Computed values

crystal & symmetry & case & lab value & theory & result \\
\hline
face-centered cubic Ag(001) & - & 18.2 Å thick film & Ag (Fm-3m): mean surface energy 1.13 J/m² (solid-vapor interface) & SCC-DFTB (tight binding) & surface energy σ 1.18 J/m² \\
HfZrSe2Te2 & P3m1 & neutral Zr-on-Hf antisite, 24-atom cell & - & PBE+D3(BJ) & average nearest-neighbor outward relaxation at the defect site 0.019 Å; largest displacement magnitude among host-lattice atoms 0.025 Å \\